Within r2SCAN+rVV10, the (001) surface of Nb4CrN5 (I4/m) (4.3 Å film) is found to have a total magnetic moment per atom of 0.32 μB per atom.

Within MGGAC, a neutral Mg vacancy (11-fold site) in SrMg6Au4 (P-6m2) (33-atom cell) is found to have an average DOS within approximately ±0.4 eV of the Fermi level of 0.406 states/eV per atom.

SnSiGe2 (P-4m2) was studied in vdW-DF3-opt2, where its calculated HOMO-LUMO gap equals 0.000 eV.

A neutral arsenic vacancy defect (Vac_As) in Ta3B2As (P6_3/mmc, #194) (36-atom supercell) was studied in GGA-PBEsol, where its average DOS within approximately ±0.4 eV of the Fermi level equals 0.286 states/eV per atom.

Within HSE, a (110) slab of TaNb2Al (P4/mmm, #123) (thickness t = 9.5 Å) (remark: doubtful: it includes the strain energy of another functional's geometry) is found to have a surface energy of 2.38 J m-2.

Within SOGGA, neutral magnesium on the barium site (Mg_Ba) in Ba2MgAg7 (P-4m2, #115) (30-atom cell, μ_i = μ_i(pure element)) (remark: doubtful: it includes the strain energy of another functional's geometry) is found to have a defect formation enthalpy ΔH_f of 1.78 eV.

Ca2Ir2Al3 (C2/m) was studied in LDA, where its average DOS within approximately ±0.4 eV of the Fermi level equals 0.479 states/eV per atom.

GeBiTe3 (P-31m, #162) was studied in HSE06+D3(BJ), where its calculated largest E_g near the Fermi energy equals 0.946 eV and its calculated HOMO-LUMO gap equals 0.946 eV.

Within vdW-DF2, a (100) slab of Sc5Bi4Se (I4/mmm, #139) (thickness t = 8.3 Å) (remark: doubtful: it includes the strain energy of another functional's geometry) is found to have a surface energy of 0.72 J m-2.

Within MGGAC, a (10-10) slab of CaIr2RhAl4 (R-3m, #166) (thickness t = 6.1 Å) is found to have an E_vac − E_F of 3.15 eV.

A freestanding sheet of LaH2Cl (R-3m, #166) (number of layers: 2) was studied in HISS, where its calculated minimum direct band gap equals 3.972 eV and its reciprocal of the direction-averaged inverse hole effective mass equals 0.280 m_e.

Within GGA-PBEsol, carbon-site chlorine (Cl_C) in AgBC4N4 (P-43m, #215) (on 1 of 12 sublattice sites) is found to have a total magnetic moment per cell of 1 Bohr magnetons and a largest atomic spin magnetic moment of 0.564 Bohr magnetons.

A (100) film of MoCo2Pt (about 7 Å thick, with Rh for the outermost Co) was studied in LDA, where its total magnetic moment per atom equals 0.17 μB per atom.

Within HSE, SrAg2Al2 (P4/nmm, #129) is found to have an atomic volume of 22.3 Å3/atom.

Zr2MoSi2 (P4/mbm, #127) was studied in r2SCAN+SOC, where its average DOS within approximately ±0.4 eV of the Fermi level equals 0.368 states/eV per atom.

Calcium-site sodium (Na_Ca) in Ca3InO (Pm-3m, #221) (x_Na = 4.17%) was studied in r²SCAN, where its average DOS within approximately ±0.4 eV of the Fermi level equals 0.508 states/eV per atom.